Computed values

Calculations on TlLi₂CuO₂ in I4mm with MACE-MPA-0 (machine-learned potential) (remark: without LO-TO splitting) yield an ω_max(Γ) of 573 cm^-1. Calculations on TiSiO₄ in P2 (+3% axial strain along [001] at fixed cross-section) with SevenNet-l3i5 (machine-learned potential) yield a lowest zone-center optical phonon frequency (negative if imaginary) of 42.85 cm^-1. Calculations on a 2D form of As₂Se₃ (uniaxial Δa/a0 = -0.8%, with a the shortest lattice vector) with PBE yield an electron affinity (EA) of 3.38 eV. Calculations on SnO₂ in P6₃mc ((0001)-plane biaxial strain: +3%) with PBE+D3 yield a strain energy per atom of 20.40 meV atom⁻¹ and a mean in-plane stress (negative in compression) of 7.963 GPa. Calculations on ordered InP₀.₂₅Sb₀.₇₅ in P3m1 ((0001)-plane biaxial strain: +1.6%) with LDA yield a density of states within about 0.2 eV of the Fermi energy of 0.065 states/eV per atom. Calculations on ordered In₀.₇₅Ga₀.₂₅ in Cmmm (P = 3 GPa) with PET-OMat-S (machine-learned potential) yield a lowest zone-center optical phonon frequency (negative if imaginary) of 31.76 cm^-1. Calculations on LiAg in Pm-3m (fixed ScAg cell) with PET-OMat-S (machine-learned potential) (remark: without LO-TO splitting) yield an ω_max(Γ) of 207 cm^-1. Calculations on ordered RuGe₀.₂₅Si₀.₇₅ in R3 ((0001)-plane biaxial strain: +1.5%) with PBEsol yield a strain energy per atom of 7.974 meV atom⁻¹ and a mean in-plane stress (negative in compression) of 6.401 GPa. With PBE+D3(BJ), we obtain for As₄P₃Cl₃ in Pc a hole eff. mass (directional harmonic avg.) of 1.632 mₑ. With PET-OMat-S (machine-learned potential), we obtain for AuCuV₂Te₄ in P-6m2 a Hill shear modulus of 7.37 GPa, a Hill-averaged Young's modulus of 20.94 GPa, an elastic tensor component C11 of 35.08 GPa, an elastic tensor component C12 of 32.43 GPa, an elastic tensor component C13 of 44.36 GPa and an elastic tensor component C33 of 180.0 GPa. Calculations on KCeCo2O6 in P4/mmm with PBEsol yield a D_calc of 6.197 g/cm3, an average nearest-neighbor distance of 2.007 Å, an a-axis length of 5.416 Å, a c of 3.591 Å and an average nearest-neighbor distance at the 12-coordinate Ce site of 2.548 Å. With PBE, we obtain for α-Ga₂O₃ in R-3c (P = 3 GPa) an a-axis length of 5.034 Å, a c of 13.54 Å, a D_calc of 6.288 g/cm3, an average nearest-neighbor distance of 1.941 Å, a d_min(Ga–first shell) of 1.941 Å and a maximum distance from Ga to its first-shell neighbors of 2.094 Å. Experiment gives Ga2O3 (α (corundum type), R-3c) at ambient pressure a = 4.979, c = 13.429 Å (297 K, X-ray diffraction). Experiment gives Ga2O3 (α (corundum), R-3c) at ambient pressure a density of 6.4762 g/cm³ (297 K, X-ray density). Calculations on ordered Sn₂.₅Ge₀.₅C₂ in R3m with LDA yield a volume of 17.1 Å³/atom. With rigid-ion Morse (force field), we obtain for MnZn₅O₆ in P3m1 a Hill shear modulus of 33.97 GPa, a Hill-averaged Young's modulus of 94.13 GPa, an elastic tensor component C11 of 191.5 GPa, an elastic tensor component C12 of 126.1 GPa, an elastic tensor component C13 of 111.2 GPa and an elastic tensor component C33 of 161.5 GPa. With PBEsol+D3, we obtain for ordered Mg₀.₅Zn₀.₅I₂ in P2/m a volume of 31.5 Å³/atom. Calculations on MnPtGeSi in P21 with PBE yield a volume of 14.4 Å³/atom. Calculations on a 2D form of PbSe (uniaxially strained in-plane by -0.5%, normal to a shortest lattice vector) with HSE06 yield a valence band maximum below the vacuum level of 4.64 eV. Calculations on MgAl2HfO6 in P4/mmm with PBE yield a bulk modulus of 199 GPa. With r2SCAN+rVV10, we obtain for Al₂B₄N₅P in Cm a ΔEf of -0.78 eV/atom. With PBE, we obtain for ZrRuSi2 in P4/mmm a lowest zone-center optical phonon frequency (negative if imaginary) of -101.2 cm^-1. With CHGNet 0.3.0+D3(BJ) (machine-learned potential), we obtain for Ba₂CaWS₆ in I4/m (+3% biaxial strain parallel to (100), zero out-of-plane strain) a strain energy per atom of 13.47 meV atom⁻¹ and a mean in-plane stress (negative in compression) of 2.590 GPa. Calculations on TiC in Fm-3m (fixed VC cell) with PBE yield a bulk modulus of 403 GPa. In the lab, unstrained TiC (Fm-3m) shows a bulk modulus of 241 GPa (single crystal, 298 K). With PET-MAD-S 1.6 (machine-learned potential), we obtain for AuBiSn₂O₆ in Pmm2 a volume of 13.5 Å³/atom. With PBEsol, we obtain for Cd₃Se₃O₁₀ in P2₁ (-4.5% biaxial strain parallel to (010), zero out-of-plane strain) a mean in-plane stress (negative in compression) of -6.704 GPa. Calculations on HfSiC₂ in P3m1 with PBE yield an electron effective mass of 0.62 mₑ. With PBE, we obtain for Zn₃S₂Se in C222 (-1.2% strain applied along the [010] axis) a volume of 19.1 Å³/atom. With SevenNet-l3i5 (machine-learned potential), we obtain for NbAs₂ in I4/mmm (remark: doubtful: it relaxed to a cell whose proportions differ from the given one's by over 8%) a lowest zone-center optical phonon frequency (negative if imaginary) of 105.0 cm^-1. With PBE, we obtain for Pb₃Si₅ in Pmm2 ((001)-plane biaxial strain: +1%) a calculated band-gap energy of 0.00 eV. With PET-MAD-S 1.6 (machine-learned potential), we obtain for CsRbPtCl₃Br₃ in R3m a ΔEf of -1.43 eV/atom. Calculations on CuGaSSe in Cc (+1.5% biaxial strain in the (001) plane) with PBE yield an a-axis length of 7.924 Å, a lattice parameter b of 7.926 Å, a c of 6.653 Å, a D_calc of 4.809 g/cm3, an average nearest-neighbor distance of 2.353 Å and a d_min(S–first shell) of 2.303 Å. With MACE-MPA-0 (machine-learned potential), we obtain for stishovite (SiO₂) a total-energy difference E − E_P3221 of 196.9 meV atom⁻¹. With LDA, we obtain for Se in P3₁21 (+2% biaxial strain parallel to (0001), zero out-of-plane strain) a strain energy per atom of 2.907 meV atom⁻¹ and a mean in-plane stress (negative in compression) of 1.171 GPa.